pristine molybdenum (110) substrate, O atom (bonded to H and C, and to Mo of the surface) of intact adsorbed tBuCOOH, coverage 0.89 per nm² by PBEsol ΔSCF on r2SCAN+rVV10 geometries (remark: its lab check passed, but had no case like this) → O 1s binding energy (referenced to the Fermi level, calibrated to one measured line) 533.48 eV
ordered Sc0.125Al0.875N (Cm), Ni_Al center, an ordered alloy, on the 2a site with 4 N neighbours at a mean 1.91 Å by DD-RSH-CAM (remark: the carriers may be the host's own; a charge may not be stable; a further charge may be stable; this method missed its lab check) → maximum stable charge state 4 e
zincite (OZn), Cr_Zn center, charge +2, spin 1, about C3v symmetry, nucleus: O with 4 Zn at 1.94 to 1.99 Å, 3.79 Å from the atom with the most spin, mean of 6 alike by PBEsol on HSE06 geometries → ¹⁷O A_iso -1.02 MHz, axial component of the ¹⁷O hyperfine tensor, (A∥ − A_iso)/2 -0.22 MHz, ¹⁷O quadrupolar coupling constant C_Q 0.31 MHz, spin density integrated over the atom's Voronoi cell 0.002 electrons
reaction MoF3(NH2)(g) + e⁻ → MoF3⁺(g) + NH2⁻(g) + e⁻ by B2GP-PLYP-D3(BJ)//ωB97X-D3(BJ) (remark: not checked against measurements) → thermochemical threshold at 0 K 11.77 eV
the gas-phase dissociation InH3(AsH3) → InH2(AsH3) + H by B2GP-PLYP-D3(BJ)//ωB97X-D3(BJ) (remark: not checked against measurements) → bond dissociation energy D_0 3.02 eV
electron-attachment-induced dissociation of gaseous CuO into O⁻ and a neutral copper atom by CCSD(T)//ωB97X-D3(BJ) (remark: not checked against measurements) → thermochemical threshold at 0 K 1.44 eV
wet chemical oxidation of the Si-Si bond in silicon (cluster model Si(SiH3)2(OH)-SiH3) by aqueous HO2⁻, 2 further explicit waters, etchant at 1 mol/L, multistep oxidation by ωB97M-V/SMD//B3LYP-D4 (remark: this method missed its lab check) → free energy of activation ΔG_act (25 °C, max. rise from reactants or any prior minimum) 21.9 kJ/mol, decadic logarithm of the Eyring–Polanyi rate per bond in s⁻¹ at 25 °C with etchant at 1 mol dm⁻³ 8.9, log_10 of the second-order transition-state theory rate constant per bond in M⁻¹ s⁻¹ (25 °C, dilute limit) 9.7
non-crystalline In–Ga–Zn oxide with [In]:[Ga]:[Zn] = 1:1:2, metal atom (of those within 4 Å) whose 1s level changes most at an O vacancy (charge +2) by HSE06 on r2SCAN geometries (remark: such values missed their lab check; a learned potential made the glass; some sites aren't minima in HSE06; most sites include a lasting rearrangement of the glass) → mean absolute ⁷¹Ga quadrupolar coupling constant C_Q over 4 sites where that atom is Ga 39.0 MHz, lowest gallium-71 quadrupolar coupling magnitude C_Q across 4 sites where the atom is gallium 25.5 MHz, maximum absolute ⁷¹Ga quadrupolar coupling constant C_Q among 4 sites where that atom is Ga 64.2 MHz, SD (1σ) of absolute ⁷¹Ga C_Q values (4 Ga sites) 17.7 MHz
AlMe2(OiPr) adsorbed on bare Si(100), with buckled dimers (p(2×2)), coverage 0.85 per nm², intact by ωB97M-V//r2SCAN+rVV10 (remark: the same calculation in r2SCAN+rVV10 missed its lab check; counts from the monomer, though the vapour can be largely dimers; at best metastable, as a reacted form is lower in r2SCAN+rVV10) → adsorption energy (negative if bound) -2.97 eV
gas-phase dissociation SbH2(NHMe)⁺ → SbH2⁺ + NHMe by ωB97M-V//ωB97X-D3(BJ) (remark: not checked against measurements) → dissociation energy (T = 0 K) 2.83 eV
hydroxylated monoclinic HfO2(-111), with 2.3 terminal OH and 2.3 bridging OH per nm², surface O atom (bonded to 2 Hf, and to C of the adsorbate; 0.6 Å below the adsorbate-free surface's top heavy atom) beside intact adsorbed CoCp(CO)2, coverage 0.76 per nm² by r2SCAN ΔSCF on r2SCAN+rVV10 geometries (remark: its lab check passed, but had no case like this; a bond of the surface opens; less sure, as electrons probably drifted into a level that the hole pulls down) → binding energy E_b of the oxygen 1s level with respect to the vacuum level of the surface without adsorbates (calibrated to one measured line) 536.68 eV, E_B(O 1s) − E_B(substrate O 1s) 1.48 eV, final-state contribution to the O 1s core-level shift relative to the substrate peak 0.37 eV
gas-phase protolysis Ir(acac)3 + HCl → Ir(acac)2Cl + Hacac, Hacac: acetylacetone (enol), acac: acetylacetonate by PBE0-D3(BJ)//ωB97X-D3(BJ) (remark: the same calculation in ωB97M-V missed its lab check on activation energies) → ΔH‡ (298 K, singlet path, vs. separated reactants) 109.9 kJ/mol
the gas-phase dissociative ionization e⁻ + MoHCl2 → MoCl2⁺ + H + 2 e⁻ by PBE0-D3(BJ)//ωB97X-D3(BJ) (remark: not checked against measurements) → thermochemical threshold at 0 K 11.02 eV
gas-phase proton-transfer reaction MoO2Cl2 + N2H4 → MoO2(NH2NH)Cl + HCl by CCSD(T)//ωB97X-D3(BJ) (remark: the same calculation in ωB97M-V missed its lab check on transition metals' reaction enthalpies) → 298 K reaction enthalpy 13.2 kJ/mol
isolated system of one neutral hydrogen atom and one neutral bromine atom, lowest electronic state found, relative to the separate atoms by scalar-relativistic LDA (remark: not checked against measurements) → pair interaction energy at an interatomic distance of 1.2 Å -3.639 eV
the reaction CCCHCHCHCO* → CCHCHCHCC* + O* on Cu(111) by harmonic transition-state theory on optB88-vdW//rev-vdW-DF2 (remark: the same calculation in rev-vdW-DF2 missed its lab check on barriers) → log10 k_fwd (s⁻¹) at 200 °C -1.8, log10 k_fwd (s⁻¹) at 300 °C 0.4, log10 k_fwd (s⁻¹) at 400 °C 1.9, log10 of the site-normalized backward rate constant in s⁻¹ at unit coverages, 300 °C 5.3
a-InGaZnO4 cooled at a rate of 3 × 10¹² K/s, In atom (with a share of the trapped electrons; neighbours O at 2.21, 2.23, 2.29, 2.33 and 2.60 Å; nearest metal Ga at 2.60 Å; 1.83 Å from the defect) at an O vacancy holding one H (charge -1; as H on metal; the missing O was bonded to 2 In and 1 Ga; nearest metals Ga at 1.5 Å, In at 1.8 Å, In at 2.3 Å, Zn at 3.1 Å and Zn at 3.2 Å) by HSE06 ΔSCF on r2SCAN geometries (remark: not checked against measurements; a learned potential made the glass; it may ionize in a larger cell; metals trap two of the electrons, and in HSE06 such forms are almost never as stable as charge +1; without the cell's charged background, about 0.2 eV higher per unit of positive charge) → indium 3d core-level binding energy minus its mean value in the film without defects -0.36 eV
amorphous phase of HfAl2O5, reaction Al-O + H2O → Al-OH + H-O of one molecule with one Al-O bond, at one 1.73 Å bond picked for a low transition state and for a low product, with the attacked Al bonded to 4 O, and the leaving O to 3 Al at angles of 116° and 125° to the bond by r2SCAN+rVV10 (remark: this method missed its lab check on reaction energies; a learned potential made the glass; other bonds change too; the search is unsure in glasses with a metal; the molecule falls apart with next to no barrier; the attacked bond doesn't fully break) → ΔG of reaction at 25 °C, 1 bar per gas -0.33 eV, ΔG of reaction at 400 °C, 1 bar per gas 0.32 eV, ΔG of reaction at 900 °C, 1 bar per gas 1.15 eV
Ru(10-15): Ru(CH2C(CH)CH2)(CO)3* -> Ru(CO)3* + CH2C(CH)CH2* by optB88-vdW//rev-vdW-DF2 (remark: the same calculation in rev-vdW-DF2 missed its lab check; the barrier may be too low, as DFT didn't follow the whole path) → E_a from the adsorbed reactant 0.48 eV
α-cristobalite SiO2(101) with 2.4 -OSi(CH3)3 nm⁻² and 2.4 OH nm⁻², etch step (*O)Si(CH3)3 + SF4(g) → (*O)SiF(CH3)2 + CH3(SF3)(g) (SF4 replacing CH3), 1.63 nm² cell by ωB97M-V//r2SCAN+rVV10 (remark: r2SCAN+rVV10 missed its lab check on barriers; a lower path may exist) → activation energy from the adsorbed state 2.33 eV, TS energy relative to separated reactants 2.00 eV, reverse activation energy from the adsorbed products 4.55 eV, E_a,overall (largest rise from any state to a later one, incl. desorption) 2.33 eV
amorphous ternary oxide containing indium and zinc in a mole ratio of 5 to 1, O atom (bonded to 4 In; 2.59 Å from the defect) at interstitial H (charge -1; as H on metal; nearest metals In at 1.8 Å, In at 2.6 Å, In at 2.7 Å, In at 3.0 Å and In at 3.1 Å) by LAK on r2SCAN geometries (remark: such values missed their lab check; a learned potential made the glass; usually not the lowest form at this charge) → ¹⁷O quadrupole coupling C_Q (eQV_zz/h) -2.34 MHz
pristine tungsten (110) substrate, Cl atom (in Cl2Si; bonded to Si, and to W of the surface) of reacted Si2Cl6 (split into ClSi (on W), Cl2Si (on W) and 3 × Cl (on W)), coverage 0.88 per nm² by RPBE ΔSCF on r2SCAN+rVV10 geometries (remark: not checked against measurements; other products may be lower) → Cl 2p3/2 binding energy shift relative to Cl bonded to Si in gas-phase Si2Cl6 (work function of the adsorbate-free surface added) -3.03 eV
amorphous In-Ga-Zn oxide (In:Ga:Zn = 10:1:1), O atom (bonded to 2 In and 2 Zn; 2.31 Å from the defect) at an O vacancy (charge +2; the missing O was bonded to 3 In and 1 Zn; nearest metals Zn at 2.3 Å, In at 2.3 Å, In at 2.4 Å, In at 2.7 Å and Zn at 3.1 Å) by r2SCAN (remark: such values missed their lab check; a learned potential made the glass) → ¹⁷O quadrupole coupling C_Q (eQV_zz/h) 1.11 MHz, EFG asymmetry parameter η 0.52
peroxide defect (q = +2) formed by hole self-trapping in amorphous In-Zn oxide with In:Zn = 1:3, on atoms within a few Å of an O site at the top of the valence band, originally bonded to Zn at 1.91 Å, Zn at 1.93 Å, Zn at 1.97 Å, Zn at 2.18 Å by DD-PBE0 (remark: a learned potential made the glass; not checked against measurements, and a related check on crystals missed; one site in one model) → (+2/0) CTL below the CBM 1.45 eV, (+2/0) CTL above the VBM 1.33 eV
gas-phase reaction PtCl2(tmeda) → PtCl2 + tmeda, tmeda: tetramethylethylenediamine by a collision-limit estimate on ωB97M(2)//PBE0-D3(BJ) (remark: not checked against measurements; spin-orbit coupling is treated only roughly) → log10 of the upper-bound first-order rate constant (s⁻¹) in the high-pressure limit at 200 °C -18.4, log10 of the upper-bound first-order rate constant (s⁻¹) in the high-pressure limit at 300 °C -11.8, log10 of the upper-bound first-order rate constant (s⁻¹) in the high-pressure limit at 400 °C -7.2
complex of Al(C2H5)(CH3)2 with Al(C2H5)2Cl formed when Al(CH3)2Cl and Al(C2H5)3 exchange ligands in the gas phase, singlet by PW6B95-D3(BJ)//ωB97X-D3(BJ) (remark: not checked against measurements) → ΔH(298 K) relative to separated reactants -111.7 kJ/mol
gaseous HfCl2(OH)⁺, singlet, cation of: dichloro(hydroxo)hafnium by ωB97X-D3(BJ) → zero point energy (ZPE) 0.425 eV, harmonic wavenumber of the lowest-frequency vibration 83 cm^-1, highest harmonic vibrational frequency 3882 cm^-1
wurtzite GaN with B on 8.33% of the cation sites, (0001) film at -2% biaxial strain, one quasi-random Ga44B4N48 cell, uniform polarization reversal through the layered hexagonal structure by PBEsol → half the switched polarization along c 146.1 μC/cm²
(0001) surface of titanium carrying 0.8 Cl per nm² on the terrace, etch step *TiCl + *Cl → TiCl2(g) (the Ti is an adatom, and takes Cl from the terrace), 1.19 nm² cell by transition-state theory on rev-vdW-DF2//r2SCAN+rVV10 (remark: not checked against measurements; its electronic state is in doubt; r2SCAN+rVV10's magnetism here may be an artefact; the products lie above the transition state; the saddle may be that of another motion) → log10 of the barrier-crossing rate constant in s⁻¹ at 25 °C 10.3, log10 of the barrier-crossing rate constant in s⁻¹ at 250 °C 11.3, log10 of the barrier-crossing rate constant in s⁻¹ at 600 °C 11.9
bare RuAl(110), N atom (bonded to 2 Ru and Al of the surface) of reacted NO (split into N (on Al and Ru) and O (on Al and Ru)), coverage 1.00 per nm² by r2SCAN+rVV10 (remark: other products may be lower) → min. N-Ru bond length (to surface) 1.83 Å, distance from N to the farthest surface Ru atom bonded to it 1.87 Å, N(adsorbate)-Al(surface) bond distance 2.01 Å, height along the surface normal, measured from the adsorbate-free slab's topmost heavy atom 1.1 Å
vapor-phase SiH2 insertion into a bond of SiCl(CH3)3 producing CH3SiH2SiCl(CH3)CH3 by ωB97X-D3(BJ) → molar activation entropy from infinitely separated reactants along the singlet reaction path at 1 bar and 298 K -163.1 J/(mol K), ZPVE term in the enthalpy barrier for the singlet channel with respect to infinitely separated reactants 12.7 kJ/mol
β-Si3N4(0001) with 6.0 NH2 and 6.0 NH per nm², after Br-for-NH2 exchange at 2.0 per nm², 1.50 nm² cell by HSE06//r2SCAN+rVV10 → vacuum level offset between the modified and unmodified surfaces (modified minus unmodified), referenced to the bulk-like region of the slab 0.96 eV